Calculated properties

r²SCAN gives Ir5MgY2B2 (P4/mbm, No. 127) a states at Fermi level with spin-orbit coupling of 0.32 per eV per atom and a cohesive energy with spin-orbit coupling of 6.16 eV/atom.
r²SCAN gives Ag3Pt8Y (R3m, No. 160) a resistivity times mean free path along worst axis of 14.3 ×10⁻¹⁶ Ω m².
r²SCAN gives Ce5Si3 (P63/mcm, No. 193) a density of 5.95 g/cm³. Experimentally, Ce5Si3 (I4/mcm) has a density of 6.079 g/cm³ (X-ray).
r²SCAN predicts that AgMgCa (C2/m, No. 12) has a quadrupole coupling size (Mg) of 2.44 MHz, a highest NQR line (Mg) of 0.690 MHz, a field gradient Vzz (Ag) of -6.28 ×10²¹ V/m² and a field gradient's asymmetry (Ag) of 0.55.